Compound  Symmetry  System  Theory  Remark  net spin moment [Bohr magnetons per atom]
CuRhIrBa  No. 160  (112̄0) slab, film thickness 8.7 Å  r²SCAN  -  0.25
Co₅Mo  No. 189  (101̄0) slab, film thickness 3.8 Å  r²SCAN+rVV10  -  1.67
CoOsBaO₆  No. 149  (112̄0) slab, film thickness 5.1 Å  HSE12  -  0.33
CoIr₈  No. 139  (100) slab, film thickness 8.0 Å  GGA-PBEsol  -  0.13
cupric molybdate  No. 63  (110) slab, film thickness 4.8 Å  r²SCAN  -  0.17
L12 Al₃Tm  -  -  r²SCAN  -  0.38
NiF3  -  (11-20) film, about 10 Å thick, with Cl for the outermost F  HSE  -  0.38
CrUO₄  No. 14  -  GGA-PBEsol  -  0.67
Cd₆Mn  No. 63  -  GGA-PBEsol  -  0.46
Mg4VO5  I4/m  (001) surface, 6.4 Å film  GGA-PBEsol  not the ground state  0.30
VScSb  -  (001)-oriented slab, approximately 13 Å thick, indexed in the ordered unit cell, with Y on the outermost Sc sites  r²SCAN  -  0.16
CoPt2Cu  R3m  -  AM05  -  0.56
OsLaRa₂O₆  No. 225  -  HSEsol  not the ground state  0.30
Al₂Ni₂PtCo  No. 99  -  HSE12s  -  0.36
TaMn4Al3  P4/mmm  (110) surface, 10.6 Å film  GGA-PBEsol  -  0.89
Fe₈V  No. 139  -  GGA-PBEsol  doubtful  1.75
Sc2Co3Al  -  (10-10) film, about 9 Å thick (on the ordered crystal's own axes), with Fe for the outermost Co  HSE12s  -  0.76
NiKCs₂F₆  No. 225  -  HSE  -  0.10
CrZn4  I4/m  (110) surface, 8.4 Å film  HSE  -  0.76
Mn₃Nb₂Ti  No. 123  -  AM05  -  0.00
FeCaPN  No. 129  (100) slab, film thickness 3.6 Å  HSE  -  0.50
LaCo2As2  I4/mmm  (101) surface, 11.2 Å film  optB86b-vdW  -  0.16
orthorhombic yttrium nickelate perovskite  -  -  LDA  -  0.13
Sn₃Ni₂  -  (0001)-oriented slab, roughly 11 Å in thickness, outermost Ni sites occupied by Co  HSE12  -  0.23